{"compound": "reaction MoCp(CO)(NO)* → MoCp(CO)* + NO* on Mo(321)", "method": "r²SCAN+rVV10//rev-vdW-DF2", "remark": "this method puts whole depositions too far uphill", "reaction energy with each species adsorbed separately [eV]": -0.33}
{"compound": "alpha-Ta", "system": "(110) top surface, current along [1-11], single crystal with fully diffuse surfaces", "method": "r²SCAN + a Boltzmann size-effect model", "resistivity at 295 K for a film thickness of 5 nm [micro-ohm cm]": 17.8, "resistivity at 295 K for a film thickness of 10 nm [micro-ohm cm]": 15.8, "resistivity at 295 K for a film thickness of 20 nm [micro-ohm cm]": 14.8}
{"compound": "rutile SnO2", "system": "Mg incorporated on the Sn sublattice (MgSn), charge 0, spin 1, about C2v symmetry, nucleus: Sn with 6 O at 2.03 to 2.08 Å, 3.58 Å from the atom with the most spin, mean of 4 alike", "method": "DFT-HSE06", "remark": "the isotropic part lacks core polarization", "isotropic ¹¹⁹Sn hyperfine coupling constant A_iso [MHz]": 10.8, "axial hyperfine parameter b(¹¹⁹Sn) in A∥ = a + 2b [MHz]": -0.64}
{"compound": "single platinum adatom on the bare NiSi(010) surface indexed in the Pnma setting with b as the smallest lattice parameter", "method": "transition-state theory on r²SCAN+rVV10", "remark": "this method missed its lab check on barriers; probably depends on the cell's size; the thin slab distorts; the surface is metastable, as it has a lower form", "hop frequency per pathway in the second easiest direction at 25 °C [s⁻¹]": 2.5e-29, "hop frequency per pathway in the second easiest direction at 100 °C [s⁻¹]": 4.8e-21, "hop frequency per pathway in the second easiest direction at 250 °C [s⁻¹]": 1.3e-11, "hop frequency per pathway in the second easiest direction at 400 °C [s⁻¹]": 2.3e-06}
{"compound": "single arsenic solute atom on a substitutional site 0.7 Å below the (10-10) surface of ruthenium", "system": "As relaxes off the site", "method": "rev-vdW-DF2", "perpendicular height of arsenic measured from the outermost atoms of the clean surface [Å]": 0.56, "off-center displacement of As [Å]": 1.24, "distance between As and the closest Ru atom [Å]": 2.56, "QTAIM charge of As [e]": -0.14, "largest shift in a host atom's position [Å]": 0.05}
{"compound": "GaN:Mg,Hf (8.33 and 8.33 cat%, respectively), layered hexagonal structure with the layers fixed flat", "system": "stress-free, one quasi-random Ga40Mg4Hf4N48 cell", "method": "r²SCAN+rVV10", "N effective coordination number": 3.8, "average bond length l_av of N [Å]": 1.976}
{"compound": "β-ZrF4 (-111) surface", "system": "reaction ZrCl3* + F* → Zr vacancy + ZrFCl3(g) at a top Zr atom (originally bonded to 6 F), 1.80 nm² cell", "method": "RPBE//r²SCAN+rVV10", "remark": "not checked against measurements; a state may be metastable", "energy to desorb the etch product [eV]": -0.46}
{"compound": "monoclinic (P21/c) Hf0.5Zr0.5O2 with Lu on 6.25% of the cation sites and compensating vacancies on 1.56% of the O sites", "system": "clamped to the polar phase's (001) plane at 0% biaxial strain, in its own lowest orientation, one quasi-random Hf15Zr15Lu2O63 cell", "method": "DFT-PBEsol", "remark": "not checked against measurements", "mean static k value at fixed strain": 19.1, "out-of-plane static dielectric constant (constant strain, long axis parallel to the film normal, twofold axis perpendicular to it)": 16.1, "direction-averaged optical permittivity": 5.08, "lowest eigenvalue of the clamped static dielectric tensor": 15.9, "intermediate principal value of the clamped static dielectric tensor": 20.5, "highest principal static k value at fixed strain": 20.9}